DFT results

## C6H6S6 [P21/c, no. 14]
r²SCAN+D3(BJ) results
E_f: 0.04 eV/atom

## Ga2Al5N4Bi3 [R3m, no. 160]
optB88-vdW results
remark: doubtful: it includes the strain energy of another functional's geometry
E_f: -0.58 eV/atom

## Zr2Co2Ni [Immm, no. 71]
EAM (force field) results
K0: 145 GPa

## GaAlO3 [Pnma, no. 62]
HSE results
E_onset (α = 10 μm⁻¹): 5.729 eV
spectral reflectance at 589 nm: 9.194 %
real refractive index (589 nm): 1.870
absorption index k at 589 nm: 0.000
real refractive index (193 nm): 2.132
absorption index k at 193 nm: 0.259

## Pb3CdSe4 [I4/mmm, no. 139], I4mm-ordered
HSE results
calculated bandgap energy: 0.00 eV

## Fe6Cu3PdNi2 [P4/mmm, no. 123], (001) biaxial strain, ε∥ = -2.25%, ε⊥ = 0
PET-OMat-S (machine-learned potential) results
ΔE vs. the undeformed cell: 12.91 meV/atom
average in-plane stress (tensile positive): -6.450 GPa

## TaWMo2C4 [P3m1, no. 156]
revTPSS results
calculated bandgap energy: 0.00 eV

## KAcFeH6 [P3m1, no. 156]
HSE results
calculated direct gap Eg,dir: 3.743 eV

## SrCuNi2F8 [Cmmm, no. 65]
GGA-PBEsol results
cell volume per atom: 12.9 Å3/atom

## In2AlP2As [P3m1]
PET-OMAD-S (machine-learned potential) results
lowest zone-center optical phonon frequency (negative if imaginary): 31.00 cm^-1

## C2H8CdI2N4O2 [P21/c, no. 14]
rVV10 results
cell volume per atom: 13.6 Å3/atom

## Sc3RuGa2Zn3 [P-62m]
r²SCAN-L results
calculated bandgap energy: 0.00 eV

## Mn3ZnSeTe3 [P3m1, no. 156]
r²SCAN results
E_onset (α = 10 μm⁻¹): 2.894 eV
spectral reflectance at 589 nm: 23.53 %
real refractive index (589 nm): 2.881
absorption index k at 589 nm: 0.085
real refractive index (193 nm): 1.693
absorption index k at 193 nm: 1.854

## C6H10Cl4N4Pt [P-1, no. 2], under 1.5 GPa pressure
rVV10 results
remark: doubtful
hole effective mass (harmonic mean over directions): 3.086 m0

## ErFeGa5 [P4/mmm, no. 123]
r²SCAN results
N(E) within ~0.2 eV of EF: 0.546 states/eV per atom
spin polarization ratio near the Fermi energy: -57.32 %
largest local magnetic moment (spin contribution): 2.825 Bohr magnetons

## Sc4AuCu2Ga [R-3m, no. 166]
vdW-DF results
remark: doubtful: it includes the strain energy of another functional's geometry
E_f: -0.52 eV/atom

## Hf5SnN8 [F-43m, no. 216]
GGA-PBEsol results
K0: 218 GPa

## Y2SeO6 [I-42m, no. 121]
TPSSh results
calculated bandgap energy: 4.90 eV

## Ru2V2CN3 [Cmmm, no. 65]
DFT-LDA results
remark: doubtful: it includes the strain energy of another functional's geometry
E_f: -0.43 eV/atom

## chalcopyrite MgGeAs2, +1.2% equibiaxial strain in (100)
GGA-PBEsol results
cell volume per atom: 24.9 Å3/atom

## MgLa2SnO6 [R-3]
HSE06+BSE results
real part of the complex refractive index at 589 nm with excitonic effects: 2.110

## ordered Ba0.5Ca0.5N2 [C2, no. 5], shear strain of +4.5% between the [001] and [010] directions
r²SCAN results
mean nearest-neighbor separation: 1.641 Å
d_min(Ba–first shell): 2.585 Å
longest Ba–X distance (X = first-shell neighbor): 3.057 Å

## C3H6N8 [P-1, no. 2]
rVV10 results
remark: doubtful
hole effective mass (harmonic mean over directions): 2.622 m0

## La3TiO4Cl5 [Pnma, no. 62]
HSE results
longest La–X distance (X = first-shell neighbor): 2.292 Å

## Hg2Zn5S5Se2 [R3m, no. 160], +0.8% equibiaxial strain in (0001)
HSE results
calculated direct gap Eg,dir: 1.720 eV
ΔE vs. the undeformed cell: 0.960 meV/atom
average in-plane stress (tensile positive): 0.957 GPa

## Ni2CuGa [P4/mmm, no. 123], at the lattice parameters of Ni2CuSn
GGA-PBEsol results
θD^el: 353.3 K

## LuMn2Sn2 [I4/mmm, no. 139], -1.5% equibiaxial strain in (100)
HISS results
remark: not the ground state
magnetization M: 0.00 Bohr magnetons per atom

## ordered Hg0.6Cd0.4S [R3m, no. 160]
MACE-MPA-0+D3(BJ) (machine-learned potential) results
cell volume per atom: 25.8 Å3/atom

## SrAg2S2 [I41/amd, no. 141], -0.75% [100] uniaxial strain
HSE results
calculated bandgap energy: 3.08 eV

## MgNbCo4Ga2 [P4/mmm, no. 123]
r²SCAN results
cell volume per atom: 12.5 Å3/atom

## D019 Fe3Ga [P63/mmc], +3% biaxial strain in the (0001) plane
GGA-PBEsol results
remark: doubtful
ΔE vs. the undeformed cell: 21.17 meV/atom

## Rh3P2 [P-4m2]
MS0 results
calculated bandgap energy: 0.00 eV